Calculated properties

r²SCAN gives manganous sulfide (space group P6_3/mmc, No. 194) a max. AM spin splitting of 0.87 eV, an average altermagnetic spin splitting of 0.205 eV and an E(lowest non-altermagnetic order) − E(lowest altermagnetic order) of 26.5 meV per magnetic atom.

r²SCAN predicts that CuCsF6 (space group R-3, No. 148) has a density of 3.94 g cm⁻³, a signed distance to the hull of all other phases (positive above) of 30 meV per atom and an E_coh per atom of 2.88 eV per atom.

r²SCAN predicts that HfVAl (space group Cm) has a DOS at EF of 0.69 per eV per atom.

r²SCAN gives TaTiAlO6 (space group P4_2nm, No. 102) a magnetization M of 0.0 μB per atom.

r²SCAN gives Cs2PdSbP (space group P21/m) a formation energy from the elements of -0.6 eV per atom.

PBE predicts that Na3O2H2Br (space group P2_1/m, No. 11) has an incompressibility of 9 GPa.

r²SCAN gives MoNaClF3 (space group Cc, No. 9) a maximum local moment m_max of 1.59 μ_B, a magnetic polarization J of 0.00 T and an energy of the lowest non-ferromagnetic order relative to the ferromagnetic state of -19 meV per magnetic atom.

r²SCAN gives V2SrBa2O8 (space group P2_1/m, No. 11) a computed minimum direct band gap of 4.13 eV.

r²SCAN gives NiMn2Ge2 (space group Pmma, No. 51) a maximum local moment m_max of 3.64 μ_B, a magnetic polarization J of 1.09 T, a modulus of the electron spin polarization P(EF) of 21 % and an energy of the lowest non-ferromagnetic order relative to the ferromagnetic state of 6 meV per magnetic atom.

HSE06 predicts that cesium hexafluorotitanate(IV) (space group Fm-3m, No. 225) has a computed band gap Eg of 7.3 eV.

PBE gives BiPd3O4 (space group Fm-3m) a formation energy from the elements of -0.6 eV per atom.

r²SCAN predicts that YAl3C3 (space group P63/mmc) has a V/N of 12 Å3/atom.